First-principles data

| compound | case | theory | remark | result |
|---|---|---|---|---|
| Al(CH3)3 adsorbed on Al/Rh-terminated RhAl(110) precovered with 5.9 Cl per nm² | 1.01 nm² cell | rev-vdW-DF2 | the layer rearranges into a higher form than its reference, and a lower one may exist | nearest-neighbour Al_ads–Rh_surf distance 2.59 Å; minimum Al-Al bond length between adsorbate and surface 2.68 Å; nearest-neighbour C_ads–Al_surf distance 2.34 Å; nearest-neighbour C_ads–Rh_surf distance 2.27 Å; longest aluminum-carbon bond length in the adsorbate 2.19 Å |
| adsorbed Al(acac)(CH₃) on rhodium (100) | acac: acetylacetonate | rev-vdW-DF2 | - | nearest-neighbour Al_ads–Rh_surf distance 2.57 Å; nearest-neighbour C_ads–Rh_surf distance 2.13 Å; nearest-neighbour O_ads–Rh_surf distance 2.17 Å; length of the Al–C bond in the adsorbed state 1.95 Å; longest C–C bond in the adsorbed species 1.51 Å; length of the Al–O bond in the adsorbed state 1.86 Å |